DFT results

## SnZr2Se3S3 (P1)
r²SCAN+D3(BJ) results
calculated smallest direct gap: 0.793 eV